DFT results

crystal & system & theory & remark & formation energy at charge 0 [eV] \\
\hline
one extra H2O molecule (intact or dissociated into two OH groups) in a-InGaZnO4 (cooling rate 3 K/ps) & at a site beside a void where it rests at charge 0 as two hydroxyls, with O bonded to Ga at 1.92 Å, Zn at 1.96 Å, and O bonded to Ga at 1.92 Å, Zn at 2.06 Å, In at 2.28 Å, Fermi level at the conduction band minimum, against water vapour & r²SCAN & a learned potential made the glass; not checked against measurements, and a related check on crystals missed; without dispersion; one site in one model & -1.42 \\